When YMgNi4 (F-43m) is calculated with DFT-r2SCAN, the average Y Bader charge is 1.52 e, the average Mg Bader charge is 1.53 e and the average Ni Bader charge is -0.76 e.
When the 119Sn Mössbauer spectrum of La3RuSn2 (Pnma) is calculated with DFT-r2SCAN, the average isomer shift relative to CaSnO3 or SnO2 is 1.90 mm/s.
When Ca2Pd3Sb2 (C2/m) is calculated with DFT-r2SCAN, the free-carrier plasma frequency is 3.67 eV, the r.m.s. Fermi speed is 5.16 ×10⁵ m/s, the ρ0 × λ is 20.8 ×10⁻¹⁶ Ω m², the smallest principal plasma frequency is 2.31 eV, the maximum plasma frequency is 4.72 eV and the ρλ product along the best axis is 14.1 ×10⁻¹⁶ Ω m².
When HfIr6Nb (P4/mmm) is calculated with DFT-r2SCAN, the Hf 5d partial density of states at the Fermi level per eV per Hf atom is 0.15, the Nb 4d partial density of states at the Fermi level per eV per Nb atom is 0.21 and the Ir 5d partial density of states at the Fermi level per eV per Ir atom is 0.46.
When RbBaUS4 (I4mm) is calculated with r²SCAN+rVV10, the maximum sphere-projected spin moment is 1.16 μB.
When AsGa3Se3 (Cm) is calculated with r²SCAN+rVV10, the E_above_hull is 10 meV per atom, the cohesive energy Ec is 3.51 eV/atom and the mass per unit volume is 5.13 g/cc.
We ran DFT-r2SCAN on Ge4Ru2Y3 (C2/m) and found that its shear elastic modulus is 56.6 GPa, its E-modulus is 145 GPa, its ν is 0.28, its mass per unit volume is 7.09 g/cc, its hydrostatic bulk modulus is 109 GPa and its elastic anisotropy (universal index) is 0.68.
We ran r²SCAN+rVV10 on Br6LiNp (R-3) and found that its minimum neptunium–bromine bond distance d_min is 2.68 Å and its minimum lithium–bromine bond distance d_min is 2.73 Å.
When PtTi5Zn2 (I4/mmm) is calculated with DFT-r2SCAN, the mean atomic volume is 15.8 A^3/atom.
When RhTa2V3 (P6_3/mmc) is calculated with DFT-r2SCAN, the D(EF) is 0.86 per eV per atom.
When BaLaMnS4 (Cmcm) is calculated with DFT-r2SCAN, the electric field gradient (EFG) Vzz at barium nuclei is -2.31 ×10²¹ V/m², the Ba quadrupolar asymmetry parameter ηQ is 0.06, the size of the Ba NMR quadrupolar coupling CQ is 13.2 MHz, the frequency of the uppermost Ba NQR line is 6.61 MHz, the electric field gradient (EFG) Vzz at lanthanum nuclei is -9.15 ×10²¹ V/m² and the La quadrupolar asymmetry parameter ηQ is 0.18.
When CoSbSc (F-43m) is calculated with DFT-r2SCAN, the real dielectric function ε1(633 nm) is 11 and the ε2 at 633 nm is 11.
When Cl6CrRh (C2) is calculated with r²SCAN+U+rVV10 shifted to the HSE06 gap, the RI (long-wavelength limit) is 2.12, the optical dielectric constant is 4.51, the RI at 589 nm is 2.22, the long-wavelength refractive-index anisotropy is 0.117, the birefringence at 589 nm is 0.144 and the νd is 15.
When In2MoO8U (Cmmm) is calculated with r²SCAN+U, the mean atomic volume is 13.0 A^3/atom.
When CaIn2As2O7 (R32) is calculated with DFT-r2SCAN, the average Ca Bader charge is 1.68 e, the average In Bader charge is 1.90 e, the average As Bader charge is 1.74 e and the average O Bader charge is -1.28 e.
We ran DFT-r2SCAN on AlFeNb6 (Pm-3) and found that its Nb 4d partial density of states at the Fermi level per eV per Nb atom is 0.81, its Fe 3d partial density of states at the Fermi level per eV per Fe atom is 0.38 and its Al 3p partial density of states at the Fermi level per eV per Al atom is 0.19.